At the PBEsol+SOC level, Li2RuO3 (Immm, orthorhombic) shows a net magnetic moment of 0.2 μB per atom.
According to PBEsol+DMFT, T′-La2CuO4 (I4/mmm) has a largest lasting moment of a d shell in the paramagnet of 0.165 μB, a largest instantaneous moment of a d shell of 0.741 μB and a mass enhancement of the quasiparticles of 1.532.
According to HISS, Ni3Ga (I4/mmm, tetragonal) has an elastic constant C33 of 227.7 GPa, an elastic constant C44 of 135.7 GPa, a Poisson's ratio (Hill average) of 0.350, a longitudinal speed of sound in a polycrystal of 5.642 km/s, a transverse speed of sound in a polycrystal of 2.708 km/s and an elastic Debye temperature of 408.4 K.
According to WC, CrRh2Te4 (C2/m) has a density of states within about 0.2 eV of the Fermi level of 0.661 states/eV per atom, a spin polarisation near the Fermi level of 0.37 % and a largest spin moment on one atom of 2.652 μB.